## Hf3CN2 (No. 71)
phonons alone in r2SCAN, at 300 K results
electronic mean free path ℓ at T = 300 K calculated with r²SCAN: 8.0 nm

## Ta2W5 (No. 166)
phonons alone in r2SCAN, at 300 K results
electronic mean free path ℓ at T = 300 K calculated with r²SCAN: 24.7 nm

## Ta2Si (No. 140)
phonons alone in r2SCAN, at 300 K results
electronic mean free path ℓ at T = 300 K calculated with r²SCAN: 5.0 nm

## C40 NbSi2
phonons alone in r2SCAN, at 300 K results
electronic mean free path ℓ at T = 300 K calculated with r²SCAN: 8.1 nm